formula  case  functional  remark  energy of the pre-reaction complex relative to the gas-phase molecule and the bare glass [eV]
SiOCN (amorphous, 11 at% H, model formula Si₄₀O₄₀N₁₈C₁₀H₁₄)  reaction Si-O + HBr → Si-Br + H-O of one molecule with one Si-O bond, single typical site: bond length 1.62 Å, Si under attack with 3 O and 1 N neighbors, departing O with 2 Si neighbors and a bond angle of 120°  rev-vdW-DF2 on r²SCAN+rVV10 geometries  not checked against measurements; the glass is a bond-switching model  -0.44